Simulation summary

1. TaTi2W2Mo in Amm2: r2SCAN enthalpy of formation -0.04 eV per atom
2. MgPt₆Ga in P4/mmm: MACE-MPA-0 (machine-learned potential) incompressibility 189 GPa
3. GaAl₃P₂Sb₂ in P4̄m2: SCAN+rVV10 enthalpy of formation -0.38 eV per atom
4. RbCd₂BO₃Br₂ in R32, in the unit cell of RbZn₂BO₃Br₂: PBEsol (remark: without LO-TO splitting) highest-frequency Γ mode without LO–TO splitting 1303 cm^-1